DFT results

| Formula | Symmetry | Method | Remark | Result |
|---|---|---|---|---|
| Ge4S7O | Cm | r²SCAN+rVV10 | - | hole effective mass (harmonic mean over directions) 0.513 m_e; frequency of the highest optical mode at Γ in the computed cell 476.7 1/cm |
| LiInSn2O6 | R3 | r²SCAN | doubtful | hole effective mass (harmonic mean over directions) 1.916 m_e |
| SrCaWMoO8 | I-4 | r²SCAN | doubtful | hole effective mass (harmonic mean over directions) 2.370 m_e |
| LiLu2AuO2Te2 | P-4m2 | GGA-PBEsol | doubtful | hole effective mass (harmonic mean over directions) 0.404 m_e |
| SrZrSi2O7 | C2 | r²SCAN | - | hole effective mass (harmonic mean over directions) 2.696 m_e |
| CsKSe | F-43m | r²SCAN | doubtful | hole effective mass (harmonic mean over directions) 2.382 m_e |
| MgYScHfO6 | R3 | GGA-PBEsol | doubtful: two programs disagree under PBEsol | hole effective mass (harmonic mean over directions) 2.420 m_e |
| Rh2Cl2IBr3 | P1 | r²SCAN+D3(BJ) | - | hole effective mass (harmonic mean over directions) 2.507 m_e; frequency of the highest optical mode at Γ in the computed cell 297.8 1/cm; ΔH_mix relative to RhClI2 (C2/m) and RhClBr2 (C2/m) 3.002 meV atom⁻¹ |
| ZnSc4As4S | R3m | r²SCAN+rVV10 | - | hole effective mass (harmonic mean over directions) 2.100 m_e |
| CaLaAsTe | R3m | WC | - | hole effective mass (harmonic mean over directions) 0.469 m_e |
| Sc8S5O7 | C2 | BEEF-vdW | doubtful | hole effective mass (harmonic mean over directions) 0.826 m_e |
| AgCu3O2 | P2 | MGGAC | - | hole effective mass (harmonic mean over directions) 0.486 m_e |
| BaMgTl2Cl6 | R-3 | GAM | - | hole effective mass (harmonic mean over directions) 2.431 m_e; G_VRH 7.59 GPa; VRH-averaged elastic modulus E 20.50 GPa; elastic stiffness coefficient c11 37.30 GPa; elastic stiffness coefficient c12 21.33 GPa |
| SrZrV2O8 | P-3m1 | r²SCAN | doubtful: two programs disagree under PBEsol | hole effective mass (harmonic mean over directions) 2.021 m_e |
| MgCd4Te5 | I-4 | r²SCAN | - | hole effective mass (harmonic mean over directions) 0.268 m_e |
| K2CdSiSe4 | I-42m | r²SCAN | doubtful | hole effective mass (harmonic mean over directions) 1.429 m_e |
| CsNO2 | C2 | r²SCAN | - | hole effective mass (harmonic mean over directions) 4.681 m_e |
| PbSi3Ge8 | P1 | HSE | - | hole effective mass (harmonic mean over directions) 0.096 m_e; ΔH_mix relative to PbGe2 (Imm2) and SiGe2 (Imm2) 23.49 meV atom⁻¹ |
| La3CuO6 | P2/m | AM05 | - | hole effective mass (harmonic mean over directions) 2.445 m_e |
| Ba2LuAsO6 | Fm-3m | vdW-DF2 | doubtful | hole effective mass (harmonic mean over directions) 1.617 m_e |
| HfZrGe2O8 | I-4m2 | GGA-PBEsol | - | hole effective mass (harmonic mean over directions) 2.360 m_e; G_VRH 87.03 GPa; VRH-averaged elastic modulus E 229.3 GPa; elastic stiffness coefficient c11 364.7 GPa; elastic stiffness coefficient c12 80.15 GPa |
| K2SrO2 | P-3m1 | GGA-PBEsol | doubtful | hole effective mass (harmonic mean over directions) 2.997 m_e |
| Ag2GeSiS4 | Fmm2 | rMS-RPBEl | - | hole effective mass (harmonic mean over directions) 0.713 m_e |
| Sr3STe2 | I4/mmm | PBEsol+D3 | - | hole effective mass (harmonic mean over directions) 0.348 m_e |